Simulation summary

According to r²SCAN, La2CoCuO6 in R-3 (remark: doubtful) has a largest local magnetic moment (spin contribution) of 2.659 Bohr magnetons. At the HSEsol level, KCl3 in P-1 shows a calculated band gap E_g of 3.62 eV. At the PBEsol level, S substituting for Se in a sheet of SbSeCl (1 in 10) shows a calculated largest eigenvalue gap in the neighborhood of the Fermi level of 1.209 eV and a calculated energy separation between the highest filled and lowest empty states of 1.209 eV. At the r²SCAN level, the point defect V_Au^× (site 2 of 3) in Ag6Au5Cu in #71 (periodic cell with 36 atoms) shows a density of states within about 0.4 eV of the Fermi energy of 0.260 states/eV per atom. At the HSE06 level, the (110) face of PdPt4Zn5 in #123 (8.0 Å slab) (remark: doubtful: it includes the strain energy of another functional's geometry) shows a surface energy γ of 1.66 J/m^2. At the SevenNet-l3i5 (machine-learned potential) level, the (110) face of Al4CrRu5 in #123 (4.2 Å slab) shows a surface energy γ of 2.08 J/m^2. At the HSE06 level, the point defect Sb_P (site 8 of 8) in ordered In0.125Ga0.875P in #160 (sublattice concentration 1/24) shows a length of lattice vector a of 3.920 Å, a unit-cell parameter c of 76.99 Å, an average distance from the impurity site to the 4 nearest atoms of 2.577 Å and a volumetric strain based on volume per atom of 1.486 %. According to HSE06, the (010) face of double perovskite O6SbSr2Y (5.9 Å slab) has a calculated minimum direct band gap of 3.869 eV. At the r²SCAN level, NbNiSi in Pnma shows a length of lattice vector a of 6.214 Å, a b-axis lattice constant of 3.670 Å, a unit-cell parameter c of 7.048 Å, a ρ_calc of 7.426 g/cm3, a mean NN distance of 2.400 Å and an average distance d_avg from Nb to the 11 nearest atoms of 2.749 Å. At the r²SCAN level, Mn substituting for Fe (site 2 of 5) in Fe5Co2Ni in R3m (1 in 20) shows a substitution energy E_sub of -0.09 eV. At the MACE-MPA-0 (machine-learned potential) level, the (110) face of BaHg2 in #74 (4.3 Å slab) shows a surface energy γ of 0.41 J/m^2. According to HSE06, the point defect I_Te in AgInSeTe in #160 (sublattice concentration 1/7) has a substitution energy E_sub of -0.49 eV. At the r2SCAN+D3(BJ) level, a neutral Pt-on-Se antisite (site 9 of 9) in VPt4SSe9 in P3m1 (45-atom cell) shows a density of states within about 0.4 eV of the Fermi energy of 0.237 states/eV per atom, a spin polarisation of the electronic states near the Fermi level of 46.87 %, a total spin moment m_s of the cell of 3.928 Bohr magnetons and a largest local magnetic moment (spin contribution) of 1.564 Bohr magnetons. According to r²SCAN, the point defect Al_Ge in GeO8TiZr2 in #3 (sublattice concentration 1/4) has a total spin moment m_s of the cell of 1 Bohr magnetons and a largest local magnetic moment (spin contribution) of 0.378 Bohr magnetons. According to LDA, a neutral Cu vacancy (next to 12 Cu) in Ag4Cu3 in R-3m (28-atom cell, Ag-rich) (remark: doubtful: it includes the strain energy of another functional's geometry) has a formation energy E_f of 1.67 eV. At the PBEsol level, the (11-20) face of ordered Cs0.5Rb0.5CdP in #164 (6.6 Å slab) shows an ionisation energy of 3.70 eV. At the AM05 level, the (001) face of AgCuF3 in #62 (11.0 Å slab) shows a largest local magnetic moment (spin contribution) of 0.271 Bohr magnetons. According to HSE06, Rh6Ti5V in #71 (remark: doubtful: it includes the strain energy of another functional's geometry) has a formation energy per atom of -0.92 eV/atom. According to r2SCAN+D3(BJ), Pt3Se5Te in #8 has a calculated band gap E_g of 0.00 eV. At the HSE06 level, the point defect V_P^× in AcN4PZn2 in #121 (relative to the pure elements, supercell of 32 atoms) (remark: doubtful: it includes the strain energy of another functional's geometry) shows a formation energy E_f of 12.92 eV. At the HSE06 level, the point defect Hg_Cu in stannite Cu2SiTe4Zn in #121 (25% Hg substitution) shows a calculated largest eigenvalue gap in the neighborhood of the Fermi level of 0.719 eV and a calculated energy separation between the highest filled and lowest empty states of 0.000 eV. As measured, undoped Cu2SiTe4Zn (stannite, I-42m) has a band gap of 1.47 eV (300 K, direct). According to r2SCAN+D3(BJ)-ATM, the (001) surface of SrZn in Pnma (6.2 Å film) has a calculated band gap E_g of 0.00 eV. At the SevenNet-l3i5 (machine-learned potential) level, ordered Sn0.5Ge0.5Se0.5Te0.5 in #160 shows a C44 of 15.27 GPa, a Poisson's ratio (Hill) of 0.310, a longitudinal wave velocity of the polycrystalline aggregate of 3.029 km s⁻¹, a polycrystalline shear wave velocity of 1.589 km s⁻¹ and a θ_D^el of 173.0 K. According to PBEsol, the point defect Ta_Zr in B6HfZr2 in #191 (sublattice concentration 1/12) has a density of states within about 0.4 eV of the Fermi energy of 0.119 states/eV per atom. At the TASK level, the (11-20) face of ordered Cd0.2Hg0.8Se0.4Te0.6 in #160 (9.0 Å slab) (remark: doubtful: the cells may differ in a second way, such as a distortion that only some of them made, so their differences needn't come from the stated change) shows a CBM depth below vacuum of 3.94 eV. According to SCAN+rVV10, the (010) face of Al4AuPdY2 in #38 (4.3 Å slab) (remark: doubtful: it includes the strain energy of another functional's geometry) has a surface energy γ of 1.71 J/m^2. At the PET-OMat-S (machine-learned potential) level, the point defect Pb_Te^× (next to 4 Pb and 2 Sn) in PbSnTe2 in #51 (relative to the pure elements, supercell of 32 atoms) shows a formation energy E_f of 1.69 eV. According to r²SCAN, Ag6Ga8In in #148 (remark: doubtful) has a density of states within about 0.4 eV of the Fermi energy of 0.263 states/eV per atom. At the HSE06 level, the (10-10) face of HfMgSc2 in #166 (9.2 Å slab) shows a workfunction of 3.43 eV. According to HSE06, the point defect Se_As (site 7 of 7) in AlAs7Ga5In in #8 (sublattice concentration 1/21) has a calculated largest eigenvalue gap in the neighborhood of the Fermi level of 1.082 eV and a calculated energy separation between the highest filled and lowest empty states of 0.000 eV. At the r²SCAN level, GaGeNSr2 in #11 shows an average distance d_avg from Ge to the 2 nearest atoms of 2.454 Å. According to r²SCAN, the (11-20) face of Au4BaLa in #191 (9.5 Å slab) has a calculated band gap E_g of 0.00 eV.